When Sc₃SbSe₂ (P3̄m1) is calculated with r²SCAN, the formation enthalpy is -1.6 eV/atom.
When AgCuZnSiTe4 (I-4) is calculated with r2SCAN+rVV10, the formation enthalpy is -0.2 eV/atom.
We ran DFT-LDA on AlHf₂C MAX phase (P6₃/mmc) and found that its formation enthalpy is -0.7 eV/atom.
We ran r²SCAN on Nb₄Ag₂O₁₁ (Cc) and found that its formation enthalpy is -2.4 eV/atom.